Simulation summary

When a (100) slab of ordered Rb0.8K0.2I in I4/mmm, tetragonal (10.2 Å slab) is calculated with MACE-MPA-0 (machine-learned potential), the surface energy is 0.2 J/m^2.
We ran BEEF-vdW on a (10-10) slab of Ru3Ir2Co in P-3m1, trigonal (6.9 Å slab) (remark: doubtful: it includes the strain energy of another functional's geometry) and found that its surface energy is 2.8 J/m^2.
When a (001) slab of Au3Ag2In in P2/m, monoclinic (19.2 Å slab) is calculated with r2SCAN, the surface energy is 0.8 J/m^2.
When a (110) slab of NbRh in Pmma, orthorhombic (6.5 Å slab) is calculated with PBEsol, the surface energy is 2.8 J/m^2.
We ran r2SCAN on a (111) slab of RhIn2 in Fm-3m, cubic (7.2 Å slab) and found that its surface energy is 0.9 J/m^2.
When the (110) surface of Ir8Ni in I4/mmm (11.4 Å film) is calculated with SevenNet-0 (machine-learned potential), the surface energy is 2.5 J/m^2.
When a (110) slab of Ti2TaMn3 in P4/mmm, tetragonal (8.4 Å slab) is calculated with WC (remark: doubtful: it includes the strain energy of another functional's geometry), the surface energy is 3.1 J/m^2.
When a (001) slab of Hf3CoGe2 in Pnma, orthorhombic (10.3 Å slab) is calculated with PET-OMat-S (machine-learned potential), the surface energy is 1.6 J/m^2.
We ran MACE-MPA-0 (machine-learned potential) on a (110) slab of K3ReH6 in Fm-3m, cubic (9.0 Å slab) and found that its surface energy is 0.3 J/m^2.
We ran PET-OMat-S (machine-learned potential) on a (110) slab of Fe4Pt5 in I4/mmm, tetragonal (11.4 Å slab) and found that its surface energy is 2.3 J/m^2.
We ran SOGGA on a (11-20) slab of Ir2PdNi in R-3m, rhombohedral (6.7 Å slab) (remark: doubtful: it includes the strain energy of another functional's geometry) and found that its surface energy is 3.0 J/m^2.
When a (10-10) slab of Ti2Co3Si in P6_3/mmc, hexagonal (12.4 Å slab) is calculated with HISS (remark: doubtful: it includes the strain energy of another functional's geometry), the surface energy is 2.9 J/m^2.
We ran WC on the (0001) surface of RhPd2In6 in P-3m1 (10.8 Å film) (remark: doubtful: it includes the strain energy of another functional's geometry) and found that its surface energy is 0.9 J/m^2.
When a (101) slab of Al8Si in I4/mmm, tetragonal (3.6 Å slab) is calculated with HSE06 (remark: doubtful: it includes the strain energy of another functional's geometry), the surface energy is 1.1 J/m^2.
We ran AM05 on a (11-20) slab of LiNbO3-type LiReO3 (7.6 Å slab) (remark: doubtful: it includes the strain energy of another functional's geometry) and found that its surface energy is 1.3 J/m^2.
When a (100) slab of Ir4Pt5 in I4/mmm, tetragonal (8.2 Å slab) is calculated with HSE06 (remark: doubtful: it includes the strain energy of another functional's geometry), the surface energy is 2.3 J/m^2.
We ran PET-OMAD-S (machine-learned potential) on a (100) slab of Cs2CuBrCl6 in I4/mmm, tetragonal (3.7 Å slab) and found that its surface energy is 0.1 J/m^2.
When the (11-20) surface of In3AlSb4 in P3m1 (11.3 Å film) is calculated with MS-B86bl (remark: doubtful: it includes the strain energy of another functional's geometry), the surface energy is 0.3 J/m^2.
When a (001) slab of NbGa in I4_1/amd, tetragonal (4.9 Å slab) is calculated with r²SCAN+D3(BJ)-ATM, the surface energy is 1.9 J/m^2.
When a (110) slab of PtAgO2 in C2/m, monoclinic (8.8 Å slab) is calculated with optB86b-vdW (remark: doubtful: it includes the strain energy of another functional's geometry), the surface energy is 1.9 J/m^2.
When the (10-10) surface of Ti3Ni3GeSi2 in P-62m (10.5 Å film) is calculated with HSEsol (remark: doubtful: it includes the strain energy of another functional's geometry), the surface energy is 3.0 J/m^2.
We ran SCAN on a (11-20) slab of CsRhSe2 in R3m, rhombohedral (5.8 Å slab) (remark: doubtful: it includes the strain energy of another functional's geometry) and found that its surface energy is 0.5 J/m^2.
When a (001) slab of ScFe4P2 in P4_2/mnm, tetragonal (8.8 Å slab) is calculated with HSE06 (remark: doubtful: it includes the strain energy of another functional's geometry), the surface energy is 1.5 J/m^2.
We ran HSE06 on the (110) surface of NaAuC2 in P4/mmm (7.9 Å film) and found that its surface energy is 0.2 J/m^2.
When a (100) slab of Ru2NiCuAl4 in I4mm, tetragonal (8.0 Å slab) is calculated with SevenNet-0 (machine-learned potential), the surface energy is 1.5 J/m^2.
We ran PBEsol on a (11-20) slab of WTiSiC3 in P3m1, trigonal (7.9 Å slab) and found that its surface energy is 2.1 J/m^2.
When a (100) slab of SrPdZnSn2 in P4/nmm, tetragonal (4.5 Å slab) is calculated with HSE06 (remark: doubtful: it includes the strain energy of another functional's geometry), the surface energy is 0.8 J/m^2.
We ran PET-OMat-S (machine-learned potential) on a (11-20) slab of PtCu2 in P-3m1, trigonal (5.3 Å slab) and found that its surface energy is 1.8 J/m^2.
We ran HSE06 on a (10-10) slab of Cr3Fe3GeAs2 in P-62m, hexagonal (15.3 Å slab) (remark: doubtful: it includes the strain energy of another functional's geometry) and found that its surface energy is 0.6 J/m^2.
We ran PBEsol on a (010) slab of Cd2HgS2Se in Imm2, orthorhombic (4.2 Å slab) and found that its surface energy is 0.3 J/m^2.
We ran HSE06 on the (10-10) surface of Hf6AuAs2 in P-62m (19.3 Å film) (remark: doubtful: it includes the strain energy of another functional's geometry) and found that its surface energy is 1.7 J/m^2.
We ran MACE-MPA-0+D3(BJ) (machine-learned potential) on a (001) slab of ZnSi2O5 in Cmcm, orthorhombic (14.6 Å slab) and found that its surface energy is 0.8 J/m^2.